DFT results

Q: What does r²SCAN+U give for CoZn2PoO6 (No. 15)?
A: The volume magnetization μ_0M is 0.29 T.

Task: estimate the r²SCAN result for GdOs2B2 (Fddd).
Answer: volume magnetization μ_0M 1.11 T and spin polarization ratio at the Fermi level 15 %

Task: estimate the r²SCAN result for TaNpBaO6 (No. 163).
Answer: volume magnetization μ_0M 0.15 T

Q: What does r²SCAN give for Fe6CrB2 (No. 71)?
A: The volume magnetization μ_0M is 1.37 T and the spin polarization ratio at the Fermi level is -24 %.

Task: estimate the r²SCAN+rVV10 result for CuFr2BrCl3 (No. 107).
Answer: volume magnetization μ_0M 0.052 T and spin polarization ratio at the Fermi level -100 %

Task: estimate the r²SCAN+U result for TiSrKF6 (No. 74).
Answer: volume magnetization μ_0M 0.079 T

Q: What does r²SCAN+rVV10 give for MnCe2Rb2Se6 (No. 12)?
A: The volume magnetization μ_0M is 0.17 T.

Q: What does r²SCAN+rVV10 give for Eu3SbBr3 (No. 221)?
A: The volume magnetization μ_0M is 1.00 T and the spin polarization ratio at the Fermi level is 100 %.

Task: estimate the r²SCAN+rVV10 result for RhCa2Ba2 (No. 12).
Answer: volume magnetization μ_0M 0.012 T and spin polarization ratio at the Fermi level 6 %

Q: What does r²SCAN+rVV10 give for C10H13CuN3O7 (No. 2)?
A: The volume magnetization μ_0M is 0.038 T.

Q: What does r²SCAN give for Yb5Ge4 (No. 62)?
A: The volume magnetization μ_0M is 0.11 T and the spin polarization ratio at the Fermi level is -97 %.

Q: What does r²SCAN+U give for NiLiNa3SeO6 (No. 5)?
A: The volume magnetization μ_0M is 0.19 T.